Calculated properties

| compound | system | method | remark | segregation energy relative to a substitutional site in bulk Cu (negative = favorable segregation) [eV] |
|---|---|---|---|---|
| Ga at the Σ9 (221)[1-10] symmetric tilt grain boundary in fcc Cu | substituting for Cu 3.4 Å from the boundary plane, one solute atom per 0.77 nm² | r²SCAN | this method missed its lab check | 0.05 |